| Crystal | Space group | Functional | no(589 nm) | c-axis refractive index at 589 nm |
|---|---|---|---|---|
| Rb2HfBr2Cl4 | I4/mmm | r²SCAN+rVV10 shifted to the HSE06 gap | 1.82 | 1.87 |